First-principles data

When In₄Se₃S₂ (space group P3m1) is calculated with r²SCAN+rVV10, the share of the equilibrium shape on its main form of face is 67 % and the elongation of the equilibrium shape is 1.
When a (100)-oriented surface of MoZrN (space group P4/nmm) (slab: large) is calculated with the study of adsorption in BEEF-vdW (on RPBE's structures), the spread of the adsorption energy of O over BEEF-vdW's ensemble is 0.26 eV.
When Cu₂AgSbSe₄ (space group I4̄2m) is calculated with HSE, the calculated band gap is 0.45 eV.
We ran HSE on ZnK₂Ge₂O₆ (space group C222₁) and found that its calculated band gap is 4.80 eV.
When B2AsP (space group I-42d) is calculated with r²SCAN, the density is 4.19 g/cm³, the energy above competing phases is 17 meV/atom and the cohesive energy is 4.95 eV/atom.
When Ir₂Er₃Li (space group P3̄m1) is calculated with r²SCAN, the shear modulus is 47 GPa and the Young's modulus is 122 GPa.
When Er4GeTe3 (space group Pm-3m) is calculated with r²SCAN+rVV10, the formation energy is -1.41 eV per atom.
We ran r²SCAN on ZnSc2Se4 (space group Fd-3m) and found that its formation energy is -1.64 eV per atom.